DFT results

crystal, case, method, remark, result
an O dangling bond (backed by one Al) near the interface of amorphous Al2O3 on monolayer MoS2, "0.3 Å into the amorphous Al2O3 from interface 2, Fermi level at the VBM of monolayer MoS2, against H2 molecules", HSE06+D3(BJ), one site in one model; a nearby site is lower; a lower state of another sort isn't counted; not converged with the cell's size; not checked against measurements, "formation energy in charge state -1, referenced to the H-passivated site 4.04 eV"
silicon dangling bond backed by two Si and one Ge near the interface of SiO₂ on Si₀.₇₅Ge₀.₂₅(110) biaxially strained to Si, "0.9 Å into the Si0.75Ge0.25 from interface 2, Fermi level at the VBM of Si0.75Ge0.25, against H2 molecules", r2SCAN meta-GGA, one site in one model; not checked against measurements, "formation energy in charge state +1, referenced to the H-passivated site 1.22 eV; formation energy in charge state 0, referenced to the H-passivated site 1.00 eV; formation energy in charge state -1, referenced to the H-passivated site 1.68 eV"